DFT results

Crystal  Space group  System  Method  Remark  Result
HgAgAsO4  Cmcm  (010) facet  DFT (r2SCAN)  perhaps lowered by a distortion  E<sub>surf</sub> 0.5 J/m^2
IrGa4Al  I4/mcm  (001) surface  DFT (r2SCAN)  -  E<sub>surf</sub> 1.0 J/m^2
triclinic TeSe  P1, no. 1  -  r²SCAN with independent particles and HSE06's gap  -  polarization-dependent absorption edge shift 0.31 eV; IPA optical dielectric constant 27.62; theoretical maximum solar cell efficiency for a film 500 nm thick 22.0 %; absorption coefficient at 589 nm 95.47 per μm
hexagonal Zr<sub>5</sub>Si<sub>3</sub>B  P6<sub>3</sub>/mcm, no. 193  -  DFT (r2SCAN)  -  magnetic moment 0.0 Bohr magnetons per atom
rhombohedral RhPtTe<sub>3</sub>  R-3m, no. 166  -  Eliashberg theory (on r²SCAN's linear response, with PBEsol's spin-orbit correction)  -  product λ⟨ω²⟩ of EPC constant and mean square phonon frequency 108.9 meV²; logarithmic moment ω<sub>log</sub> of the Eliashberg spectral function at the r2SCAN level, after any spin-orbit correction 8.6 meV
CuMg2InSe4  I-42m  temperature: 300  Boltzmann equation in the hybrid HSE06  -  average κ<sub>L</sub> at 300 K (HSE06, BTE) 6.29 W/(m·K); lowest principal lattice thermal conductivity (LTC) at 300 K from an HSE06 phonon BTE calculation 5.72 W/(m·K); ratio of maximum to minimum directional lattice thermal conductivity at 300 K from the Boltzmann transport equation with HSE06 1.15; HSE06-BTE average phonon linewidth normalized by frequency at 300 K 1.60 %; coherence (tunnelling) conductivity normalised to total κ<sub>L</sub> at 300 K (HSE06 + BTE) 2.00 %
rhombohedral ScLa<sub>3</sub>O<sub>6</sub>  R-3, no. 148  -  hybrid DFT (HSE06)  -  calculated E<sub>g</sub> 5.7 eV
rhombohedral In<sub>3</sub>Pd<sub>4</sub>  R-3, no. 148  -  DFT (r2SCAN)  -  E<sub>f</sub> -0.6 eV/atom